DFT-PBEsol gives modderite (cobalt monoarsenide) a density of electronic states g(E) within roughly 0.2 eV on either side of the Fermi level of 0.624 states/eV per atom, a Hill-averaged shear modulus G_H of 89.35 GPa, a Young's modulus E in the Hill approximation of 230.1 GPa, a ν_VRH of 0.287, a speed of sound (longitudinal, polycrystalline) of 5.889 km/s and an isotropic aggregate V_S of 3.216 km/s.
CHGNet 0.3.0 (machine-learned potential) predicts that orthorhombic Ce2SnS5 (space group Pbam, No. 55) (+1% (100) biaxial strain) (remark: doubtful: it relaxed to a cell whose proportions differ from the given one's by over 8%) has an average volume per atom of 22.5 Å³/atom.
rVV10 gives YScIn2N4 (space group R-3m) a computed direct band gap of 1.357 eV.
DFT-PBE gives monoclinic PbSi2S (space group Cm, No. 8) (external pressure of 1.5 GPa) a density of electronic states g(E) within roughly 0.4 eV on either side of the Fermi level of 0.295 states/eV per atom.
PET-OMat-S (machine-learned potential) predicts that Au4In7Bi (space group Amm2) (+1.6% biaxial strain in the (100) plane) has an average volume per atom of 26.0 Å³/atom.
DFT-PBE predicts that orthorhombic zirconium orthogermanate (ZrGeO4) (space group Cmmm, No. 65) (cell parameters taken from ZrSiO4) has an average nearest-neighbor distance of 1.900 Å and an average Ge-site bond length (6 nearest neighbors) of 1.900 Å.
PET-OMat-S (machine-learned potential) predicts that monoclinic SnSi3O8 (space group C2, No. 5) (-1% (001) biaxial strain) has an average volume per atom of 16.0 Å³/atom.
DFT-r2SCAN gives orthorhombic W2SeS6O3 (space group Cmmm, No. 65) a density of electronic states g(E) within roughly 0.4 eV on either side of the Fermi level of 0.418 states/eV per atom.